Computed values

Q: What does HISS give for interstitial O near the interface of amorphous Al2O3 on amorphous InGa3Zn2O8 (0.2 Å into the amorphous InGa3Zn2O8 from interface 1, bonded to 1 O at charge +2, bonded to 2 Ga + 2 Zn at charge -2) (remark: one site in one model; shallow levels aren't counted; includes a wider rearrangement of the stack; the defect moves or rebonds away from this site; its depth differs with its charge)?
A: The most stable defect charge state with the Fermi energy at the amorphous InGa$_{3}$Zn$_{2}$O$_{8}$ valence-band edge is 2 e and the defect charge state with the Fermi level at the conduction band edge of amorphous InGa$_{3}$Zn$_{2}$O$_{8}$ is -2 e.